DFT results

* nickel monoaluminide (NiAl) (Pm$\bar{3}$m, #221), random distribution of V on the Al sublattice, defect site fraction 11.8/100 overall, 24% on Al sites, FM initial guess, static ions, mean over x, y and z: r2SCAN + Kubo-Greenwood on PBEsol geometries (remark: this functional tends to overestimate metals' moments) single-spin-channel residual resistivity ρ$_0$ (spin parallel to the initial magnetisation) 290 μΩ·cm, residual electrical resistivity of the down-spin subband alone (initial moments taken as spin up) 160 μΩ·cm